DFT results

Task: estimate the OFR2 result for Pt2Sn3 (space group R-3c).
Answer: N(E) within ~0.4 eV of E_F 0.422 states/eV per atom

Q: What does HSE06 give for Cs4AgAuBi2 (space group C2/m) (remark: doubtful: it includes the strain energy of another functional's geometry)?
A: The ΔH_mix relative to Cs2AuBi (Cmcm) and Cs2AgBi (Cmcm) is 1.873 meV per atom.

Task: estimate the SevenNet-0 (machine-learned potential) result for monoclinic LaBS3 (space group P21/m) (remark: without LO-TO splitting).
Answer: ω_max(Γ) 764 cm^-1

Q: What does LDA give for a (010) film of TiNb3Ga2 (about 13 Å thick (on the ordered crystal's own axes), with In for the outermost Ga)?
A: The E_vac − E_F is 4.67 eV.

Task: estimate the r²SCAN result for orthorhombic LaPS (space group Pnma).
Answer: formation enthalpy -1.92 eV/atom

Task: estimate the PBEsol result for the (100) facet of tetragonal CaNi4Sn6 (space group I-42m) (10.1-Å-thick slab).
Answer: N(E) within ~0.2 eV of E_F 0.592 states/eV per atom

Task: estimate the HSE06 result for Ni5PbAs (space group P4/mmm).
Answer: volume per atom 13.1 Å³ per atom

Task: estimate the WC result for orthorhombic Mg2ZnO3 (space group Cmmm) (remark: doubtful: it includes the strain energy of another functional's geometry).
Answer: formation enthalpy -2.41 eV/atom